DFT results

Compound; Symmetry; Method; Remark; Result
BeZn2S3 (beryllium zinc sulfide); Imm2, no. 44; GGA-PBEsol; -; "orientationally averaged effective hole mass (harmonic average) 0.454 mₑ; G_Hill 42.67 GPa; modulus of elasticity (Hill average) 109.5 GPa; Poisson's ratio (Voigt–Reuss–Hill average) 0.283; polycrystalline longitudinal sound velocity 6.135 km s⁻¹"
LuScIn2N4 (lutetium scandium indium nitride); Cmmm, no. 65; TM; doubtful: the gap is so narrow that the bands may be inverted; orientationally averaged effective hole mass (harmonic average) 0.511 mₑ
ScBiO4 (scandium bismuth oxide); C2/c, no. 15; r²SCAN; -; orientationally averaged effective hole mass (harmonic average) 3.235 mₑ
Bi2AsSe2; C2/m, no. 12; r²SCAN; doubtful: the gap is so narrow that the bands may be inverted; orientationally averaged effective hole mass (harmonic average) 0.316 mₑ